First-principles data

Fe3Pd5 (P4/mmm), (110) surface, 9.6 Å film by HSEsol → WF 4.63 eV